Ni4SiGe3 (space group Pm) was studied in DFT (PBE), where its electronic DOS in a window of about ±0.2 eV centered on the Fermi energy equals 0.318 states/eV per atom. Within PBEsol+SOC, a nanosheet of MoReSe₄ is found to have an electronic DOS in a window of about ±0.2 eV centered on the Fermi energy of 0.479 states/eV per atom. Cu2GaAl2 (space group P3m1) (at 8 GPa) was studied in PBE+D4, where its electronic DOS in a window of about ±0.2 eV centered on the Fermi energy equals 0.261 states/eV per atom. TiMoRu₃Ir₃ (space group No. 99) was studied in DFT (r2SCAN), where its electronic DOS in a window of about ±0.2 eV centered on the Fermi energy equals 0.787 states/eV per atom. MnFePd2 (space group I-4m2) was studied in DFT (PBEsol) (remark: not the ground state), where its electronic DOS in a window of about ±0.2 eV centered on the Fermi energy equals 0.738 states/eV per atom, its Fermi-surface average of vF equals 3.255 10⁵ m/s, its spin polarisation of the electronic states near the Fermi level equals -57.92 % and its maximum spin magnetic moment on a single atom equals 3.666 Bohr magnetons. Within DFT-LDA, a nanosheet of PbTiTe₃ is found to have an electronic DOS in a window of about ±0.2 eV centered on the Fermi energy of 0.543 states/eV per atom. TaTiRu2 (space group P4/mmm) (-3% biaxial strain in the (100) plane) was studied in DFT (PBEsol), where its electronic DOS in a window of about ±0.2 eV centered on the Fermi energy equals 0.774 states/eV per atom, its strain energy Es equals 25.46 meV per atom and its ⟨σ∥⟩ (tension positive) equals -8.162 GPa. Within DFT (PBEsol), ScHf₂Zr (space group No. 25) (on the lattice of LuHf2Zr) is found to have an electronic DOS in a window of about ±0.2 eV centered on the Fermi energy of 0.829 states/eV per atom and a Fermi-surface average of vF of 2.661 10⁵ m/s. Within DFT (PBE), RbSn₂PCl₆ (space group No. 123) is found to have an electronic DOS in a window of about ±0.2 eV centered on the Fermi energy of 1.445 states/eV per atom. Within DFT (PBE), CSi₃ (space group No. 160) is found to have an electronic DOS in a window of about ±0.2 eV centered on the Fermi energy of 0.216 states/eV per atom and a Fermi-surface average of vF of 7.532 10⁵ m/s. Ca₂MgPdCd (space group No. 44) (on the lattice of Ca2MgPdZn) was studied in DFT (PBE), where its electronic DOS in a window of about ±0.2 eV centered on the Fermi energy equals 0.585 states/eV per atom. Ac₃Si (space group No. 194) was studied in AM05, where its electronic DOS in a window of about ±0.2 eV centered on the Fermi energy equals 1.059 states/eV per atom. Bi₂RuAlO₆ (space group No. 123) was studied in DFT (r2SCAN), where its electronic DOS in a window of about ±0.2 eV centered on the Fermi energy equals 0.203 states/eV per atom, its spin polarisation of the electronic states near the Fermi level equals -66.52 % and its maximum spin magnetic moment on a single atom equals 0.946 Bohr magnetons. T′-lanthanum cuprate (space group No. 139) (on the lattice of La2PdO4) was studied in DFT (PBE) (remark: doubtful), where its electronic DOS in a window of about ±0.2 eV centered on the Fermi energy equals 0.182 states/eV per atom. Within rev-vdW-DF2, GeSn₂C₂ (space group No. 160) is found to have an electronic DOS in a window of about ±0.2 eV centered on the Fermi energy of 0.281 states/eV per atom. Within DFT-LDA, Zr₂VRu₃Si₃ (space group No. 38) is found to have an electronic DOS in a window of about ±0.2 eV centered on the Fermi energy of 0.691 states/eV per atom and a maximum spin magnetic moment on a single atom of 0.000 Bohr magnetons.